Simulation summary

| compound | symmetry | method | net spin moment [μB per atom] |
|---|---|---|---|
| K<sub>2</sub>CaNpTe<sub>4</sub> | P2/m, No. 10 | r2SCAN+rVV10 | 0.00 |